First-principles data

Q: What does transition-state theory on rev-vdW-DF2//r²SCAN+rVV10 give for the reaction C2H5S2* → C2H4 + HS* + S* at a full inhibitor layer of 1,2-ethanedithiol (bound by ethanedithiol → C2H5S2* + ½ H2; 3.4 per nm²) on clean TiN(100) (slab cell with a surface area of 1.78 nm²) (remark: r2SCAN+rVV10 missed its lab check on layers' densities and losses; a structure isn't fully relaxed; other bonds change too; the products may lie far above their lowest places; the reference surface relaxed to a lower form; with estimated vibrations)?
A: The log10 of the rate constant of the reverse reaction in s⁻¹ at 250 °C is 2.2.